First-principles data

formula & space group & system & functional & remark & result \\
\hline
hexagonal TeZr2 & P63/mmc, no. 194 & in the Ti2Te lattice & PBEsol & - & bulk modulus 196 GPa \\
tetragonal Pt2TaTi & P4/mmm, no. 123 & - & r2SCAN & - & density 15.78 g/cm³; mean distance to the nearest neighbour 2.750 Å; lattice constant a 4.868 Å; lattice constant c 2.750 Å; mean distance from the Pt site to its 8 nearest neighbours 2.784 Å \\
monoclinic AuBi2CuTe6 & Cm, no. 8 & uniaxial ε_[001] = +2.4%, ε_⊥ = 0 & r2SCAN & - & energy relative to the unstrained cell 4.106 meV/atom; uniaxial stress, positive in tension 1.573 GPa \\
cubic GaRu3 & Fm-3m, no. 225 & - & PET-OMat-S (machine-learned potential) & - & volume 14.2 Å³/atom \\
monoclinic AlB2N3 & Cm, no. 8 & at a pressure of 1.5 GPa & rev-vdW-DF2 & doubtful & hole mass (harmonic mean over directions) 1.090 m_e \\
wurtzstannite Cu2GeHgS4 & - & ε_biax = +0.75% in the (010) plane & r2SCAN & - & energy relative to the unstrained cell 0.847 meV/atom; mean in-plane stress, positive in tension 0.969 GPa \\
trigonal Mo2S2SeTe & P3m1, no. 156 & ε_biax = -3% in the (0001) plane & MACE-MPA-0+D3(BJ) (machine-learned potential) & - & volume 19.0 Å³/atom \\
monoclinic Ag2As2AuK3 & P2/c, no. 13 & - & r2SCAN & - & formation energy -0.50 eV/atom \\
triclinic C10H8Br2F2N2Pd & P-1, no. 2 & at a pressure of 0.5 GPa & HSE06 & - & calculated smallest direct gap 3.531 eV \\
tetragonal IrPd6Pt & P4/mmm, no. 123 & - & r2SCAN & - & volume 14.9 Å³/atom \\
Au2CuIn4 & R-3m & on the lattice of Au2CuSn4 & BEEF-vdW & - & density of states within about 0.2 eV of the Fermi level 0.434 states/eV per atom \\
cubic Fe4NbRh & F-43m, no. 216 & collinear uudd ordering & LDA & - & calculated band gap 0.00 eV \\